Calculated properties

formula	symmetry	method	result	measured
Mo3Rh4	P21/m	r²SCAN	density ρ 11.55 g cm⁻³; signed distance to the hull of all other phases (positive above) 20 meV atom⁻¹; cohesion energy 5.72 eV atom⁻¹; Fermi-level density of states 0.58 per eV per atom	-
BaPd2Bi	Pnma	r²SCAN	density ρ 9.06 g cm⁻³; signed distance to the hull of all other phases (positive above) 3 meV atom⁻¹; cohesion energy 3.80 eV atom⁻¹; Fermi-level density of states 0.34 per eV per atom	-
tetragonal Cu$_{7}$Au$_{5}$	P4/mmm	r²SCAN	density ρ 14.06 g cm⁻³; signed distance to the hull of all other phases (positive above) 13 meV atom⁻¹; cohesion energy 3.74 eV atom⁻¹; Fermi-level density of states 0.28 per eV per atom	-
tetragonal Tb$_{2}$In$_{3}$Pb$_{3}$	P4mm	r²SCAN+rVV10	density ρ 10.22 g cm⁻³; signed distance to the hull of all other phases (positive above) 9 meV atom⁻¹; Fermi-level density of states 0.47 per eV per atom	-
Ti3PtC	R-3c	r²SCAN	density ρ 8.22 g cm⁻³; signed distance to the hull of all other phases (positive above) -33 meV atom⁻¹; cohesion energy 6.41 eV atom⁻¹; Fermi-level density of states 0.30 per eV per atom	-
tetragonal YHf$_{4}$N$_{4}$	I4/m	r²SCAN	density ρ 11.75 g cm⁻³; signed distance to the hull of all other phases (positive above) 81 meV atom⁻¹; cohesion energy 7.11 eV atom⁻¹; Fermi-level density of states 0.28 per eV per atom	-
BaRe2O8	P-3m1	r²SCAN	density ρ 5.17 g cm⁻³; signed distance to the hull of all other phases (positive above) 39 meV atom⁻¹; cohesion energy 5.79 eV atom⁻¹	BaRe2O8 (phase not stated): density 5.91 g/cm³
triclinic Sr$_{8}$Y$_{3}$Cu$_{8}$MnNb$_{4}$O$_{32}$	P1	r²SCAN+U	density ρ 5.82 g cm⁻³; signed distance to the hull of all other phases (positive above) 42 meV atom⁻¹	-
tetragonal Ga$_{2}$SiTe	I$\bar{4}$2d	r²SCAN+rVV10	density ρ 4.80 g cm⁻³; signed distance to the hull of all other phases (positive above) 28 meV atom⁻¹; cohesion energy 3.52 eV atom⁻¹	-
monoclinic KGd(CO$_{3}$)$_{2}$	C2/c	r²SCAN+rVV10	density ρ 4.02 g cm⁻³; signed distance to the hull of all other phases (positive above) -44 meV atom⁻¹; cohesion energy 6.11 eV atom⁻¹	-
hexagonal TaGe$_{2}$	P6$_{2}$22	r²SCAN	density ρ 11.27 g cm⁻³; signed distance to the hull of all other phases (positive above) 26 meV atom⁻¹; cohesion energy 5.41 eV atom⁻¹; Fermi-level density of states 0.39 per eV per atom	density 11.28 g/cm³ (CrSi2 type, pycnometric)
tetragonal PaGeAs	I4/mmm	r²SCAN	density ρ 9.65 g cm⁻³; signed distance to the hull of all other phases (positive above) -41 meV atom⁻¹; cohesion energy 5.21 eV atom⁻¹; Fermi-level density of states 0.52 per eV per atom	-
orthorhombic CsI$_{3}$	Pnma	r²SCAN+rVV10	density ρ 4.59 g cm⁻³; signed distance to the hull of all other phases (positive above) -13 meV atom⁻¹; cohesion energy 2.24 eV atom⁻¹	density 4.47 g/cm³
ZrCoZn	Cmcm	r²SCAN	density ρ 7.85 g cm⁻³; signed distance to the hull of all other phases (positive above) 15 meV atom⁻¹; cohesion energy 4.26 eV atom⁻¹; Fermi-level density of states 0.53 per eV per atom	-
Ti2ON	P4/mmm	r²SCAN	density ρ 5.45 g cm⁻³; cohesion energy 6.49 eV atom⁻¹; Fermi-level density of states 0.52 per eV per atom	-
Pr2WN4	Fddd	r²SCAN	density ρ 7.40 g cm⁻³; signed distance to the hull of all other phases (positive above) 26 meV atom⁻¹	-
2H β-GaSe	-	optB86b-vdW	density ρ 4.94 g cm⁻³; signed distance to the hull of all other phases (positive above) -68 meV atom⁻¹	density 5.03 g/cm³ (hexagonal)
monoclinic Al$_{72}$O$_{71}$N$_{24}$S	Cm	r²SCAN	density ρ 3.73 g cm⁻³; signed distance to the hull of all other phases (positive above) 73 meV atom⁻¹; cohesion energy 6.18 eV atom⁻¹	-
trigonal LaGeSbO$_{6}$	P312	r²SCAN	density ρ 5.97 g cm⁻³; signed distance to the hull of all other phases (positive above) -37 meV atom⁻¹; cohesion energy 5.41 eV atom⁻¹	-
monoclinic PbGe$_{3}$S$_{4}$	Pm	r²SCAN+rVV10	density ρ 5.20 g cm⁻³; signed distance to the hull of all other phases (positive above) 55 meV atom⁻¹; cohesion energy 3.81 eV atom⁻¹	-
orthorhombic Ti$_{2}$Mo$_{4}$Si$_{5}$	Ibam	r²SCAN	density ρ 6.48 g cm⁻³; signed distance to the hull of all other phases (positive above) 4 meV atom⁻¹; cohesion energy 5.59 eV atom⁻¹; Fermi-level density of states 0.56 per eV per atom	-
Ag17In9	Cm	r²SCAN	density ρ 9.59 g cm⁻³; signed distance to the hull of all other phases (positive above) 8 meV atom⁻¹; cohesion energy 2.76 eV atom⁻¹; Fermi-level density of states 0.21 per eV per atom	-
monoclinic Sr$_{3}$Al$_{2}$O$_{6}$	P2$_{1}$	r²SCAN+rVV10	density ρ 3.68 g cm⁻³; signed distance to the hull of all other phases (positive above) 93 meV atom⁻¹; cohesion energy 5.93 eV atom⁻¹	-
cubic Ti$_{3}$Al$_{2}$O	P4$_{1}$32	r²SCAN	density ρ 4.35 g cm⁻³; signed distance to the hull of all other phases (positive above) -48 meV atom⁻¹; cohesion energy 5.30 eV atom⁻¹; Fermi-level density of states 0.37 per eV per atom	-